Computed values

TiPd2 in I4/mmm, Sn substituting for Ti, 1 in 9
functional: LDA
density of states within about 0.4 eV of the Fermi energy: 0.644 states/eV per atom

Pt2Ag in P-3m1, #164, (10-11) facet, 13.6 Å film
functional: HSE
density of states within about 0.2 eV of the Fermi energy: 0.670 states/eV per atom

Y3Pd12Bi in P4/mmm, #123, neutral v_Pd (site 5 of 5), 32-atom cell
functional: r2SCAN+SOC
density of states within about 0.4 eV of the Fermi energy: 0.394 states/eV per atom

MgFeO2 in P4/mmm, #123
functional: mBEEF
cell volume per atom: 9.6 Å³/atom

MnHfSb2 in P-3m1, #164, (10-10) facet, 10.3 Å film
functional: BLYP
remark: doubtful: it includes the strain energy of another functional's geometry
surface energy per unit area: 0.51 J m-2

Sc4Rh2PdZn in R-3m, #166, neutral v_Zn, 32-atom cell
functional: r2SCAN+SOC
density of states within about 0.4 eV of the Fermi energy: 0.557 states/eV per atom

Ta3TiC2Sn2 in P3m1, #156
functional: r²SCAN
theoretical electronic band gap: 0.00 eV

ScZrIn in P63/mmc, #194
functional: r2SCAN+D3(BJ)-ATM
remark: doubtful: the cells may differ in a second way, such as a distortion that only some of them made, so their differences needn't come from the stated change
density of states within about 0.2 eV of the Fermi energy: 1.328 states/eV per atom

Pt2Sn in I4/mmm, #139, (100) facet, 7.8 Å film
functional: GGA-PBEsol
surface energy per unit area: 1.53 J m-2

TiIrGe in P-6m2, #187, (11-20) facet, 10.6 Å film
functional: WC
electron work function: 4.61 eV

Ni5PbAs in P4/mmm
functional: r²SCAN
length of lattice vector a: 3.778 angstrom
lattice parameter c: 6.493 angstrom
calculated density: 10.31 g/cm3
mean nearest-neighbor separation: 2.423 angstrom
average distance from Pb to its 12 nearest neighbors: 2.673 angstrom

GdCu2In, (110)-oriented film, about 9 Å thick, with Ti for the outermost Gd
functional: GGA-PBEsol
mean nearest-neighbor separation: 2.627 angstrom
z_max − z_min of the atomic positions: 6.942 angstrom
substituent–host NN distance in the slab: 2.483 angstrom

CdSbO2Cl in P21/m, (110) surface, 6.6 Å film
functional: SG4
theoretical lowest direct band-gap energy E_dir: 2.606 eV

Pd3Sn2S2 in I213, #199
functional: HSE
density of states within about 0.4 eV of the Fermi energy: 0.273 states/eV per atom

GaSn2Bi in I-42d, #122
functional: HSE
theoretical electronic band gap: 0.00 eV

CoNi, (001)-oriented film, about 8 Å thick ({10-11} on the underlying hexagonal axes), with Fe for the outermost Co
functional: vdW-DF
electron work function: 4.74 eV

BaAl2S4 in P4/nbm, (100) surface, 3.8 Å film
functional: rev-vdW-DF2
remark: doubtful: it includes the strain energy of another functional's geometry
surface energy per unit area: 0.39 J m-2

ZnIn2VO6 in P1, #1, neutral vanadium-on-In antisite (site 1 of 2), 30-atom cell
functional: r2SCAN+D3(BJ)-ATM
theoretical largest E_g near the Fermi energy: 1.393 eV
theoretical occupied-unoccupied gap: 0.321 eV

BaIr8P4 in P-1, Te substituting for P, 1 in 8
functional: r²SCAN
length of lattice vector a: 3.989 angstrom
b-axis length: 7.737 angstrom
lattice parameter c: 7.634 angstrom
mean dopant–neighbour distance over the 5 closest atoms: 2.541 angstrom
per-atom volume change ΔV/V_0: 2.859 %

TlInSe, (100)-oriented film, about 11 Å thick (on the ordered crystal's own axes), with K for the outermost Tl
functional: HSE
theoretical lowest direct band-gap energy E_dir: 0.671 eV

aluminum vanadate in C2/m, #12, (001) facet, 6.0 Å film
functional: HSE
ionization potential (IP): 8.16 eV

Cu4Si2SeS5 in Cm
functional: PET-OMAD-S (machine-learned potential)
Voigt–Reuss–Hill shear modulus: 34.98 GPa
Hill Young's modulus E_H: 92.49 GPa
maximum zone-centre vibrational frequency of the computational cell: 539.0 cm⁻¹
energy of mixing ΔE_mix (reference states: Cu2SiS3 and Cu2SiSe3, both in space group Cmc21): 2.103 meV/atom
Poisson's ratio from the Hill-averaged bulk and shear moduli: 0.322
longitudinal wave velocity of the polycrystalline aggregate: 5.549 km s⁻¹

K2MoO2S2 in C2/c, (001) surface, 12.3 Å film
functional: r2SCAN+rVV10
E_vac − E_CBM: 3.59 eV

ordered Sn0.4Ge0.6Se0.4Te0.6 in R3m, #160, (11-20) facet, 4.2 Å film
functional: HSE
mean nearest-neighbor separation: 2.705 angstrom
z_max − z_min of the slab's atomic positions: 2.000 angstrom
shortest interatomic distance d_min: 2.568 angstrom